Within r2SCAN, a (101) film of AuCu8 (about 10 Å thick ({311} on the underlying cubic axes)) is found to have a DOS within ~0.2 eV of EF of 0.317 states/eV per atom.
Within PET-OMAD-S (machine-learned potential), orthorhombic ordered Zr0.5Ti1.5WSi2 (space group Amm2, no. 38) is found to have a shear sound speed (polycrystalline) of 3.755 km/s and a Debye temperature from elastic constants of 502.7 K.
A (0 1 0) slab of monoclinic As2 Cs2 In2 O1 (space group C2/m, no. 12) (6.5 Å film) was studied in PBEsol, where its surface formation energy equals 0.47 J m-2.
monoclinic ordered Bi2Se0.5Te2.5 (space group P2/m, no. 10) was studied in LDA, where its formation enthalpy equals -0.23 eV/atom.
orthorhombic Au3 Ba2 Ga4 Ge1 (space group C222, no. 21) was studied in rev-vdW-DF2, where its DOS within ~0.4 eV of EF equals 0.489 states/eV per atom.
S substituting for Br in Rb2PtBr2I4 (space group I4/mmm) (1 in 8) was studied in HSE06 (remark: doubtful: it includes the strain energy of another functional's geometry), where its substitution energy equals 1.86 eV.
Within HSE06+D3(BJ), Ge substituting for Si in SiS2 (space group P21/c) (1 in 12) is found to have a computed largest gap near EF of 3.871 eV and a computed E_LUMO − E_HOMO of 3.871 eV.
Sb substituting for Sn in Hf3Sn2S2Se8 (space group P-3m1) (1 in 6) was studied in mBEEF, where its computed E_LUMO − E_HOMO equals 0.000 eV.
Within r2SCAN, the point defect Hg(Al) (next to 3 Al and 5 Au) in orthorhombic Al5 Au5 Sr2 (space group Pmmm, no. 47) (1 in 10) is found to have a unit-cell parameter a of 4.375 Å, a b-axis length of 5.599 Å, a c lattice constant of 9.977 Å, an average distance from the impurity site to the 8 nearest atoms of 2.887 Å and a per-atom volume change ΔV/V0 of 1.569 %.
Within PBEsol, tetragonal Al2 Ir2 La1 (space group P4/nmm, no. 129) is found to have a C33 of 203.7 GPa, a C44 of 37.13 GPa, a Voigt-Reuss-Hill Poisson ratio ν_VRH of 0.362, a longitudinal acoustic velocity (polycrystalline average) of 4.371 km/s, a shear sound speed (polycrystalline) of 2.034 km/s and a Debye temperature from elastic constants of 257.7 K.
Within rVV10, TiCo2Al5 (space group I4/mmm) is found to have a DOS within ~0.4 eV of EF of 0.492 states/eV per atom.
Within N12, a (0 1 0) slab of monoclinic ordered Sn0.5Ge0.25Si0.25 (space group Pm, no. 6) (14.8 Å film, hydrogen-capped) is found to have a CBM depth below vacuum of 3.56 eV.
The point defect V(O)^0 (next to 1 Ni and 1 Sb) in trigonal Ba3 Ni1 O9 Sb2 (space group P-3m1, no. 164) (30-atom cell) was studied in r2SCAN, where its mean outward NN displacement Δr around the defect equals 0.045 Å and its maximum change in position of a host atom equals 0.247 Å.
Within r2SCAN+SOC, the (11-20) surface of Nb2W3Mo4 (space group P-3m1) (4.5 Å film) (remark: doubtful: it includes the strain energy of another functional's geometry) is found to have a surface formation energy of 3.00 J m-2.
Within HSE06, Sb substituting for Si (next to 5 Si, 4 V and 1 W) in VW2MoSi8 (space group P4/mmm) (1 in 32) is found to have a substitution energy of 1.68 eV.
The point defect Sn(Zr) in monoclinic Ge2 O6 Zr1 (space group C2/c, no. 15) (1 in 4) was studied in HSE06, where its computed largest gap near EF equals 5.416 eV and its computed E_LUMO − E_HOMO equals 5.416 eV.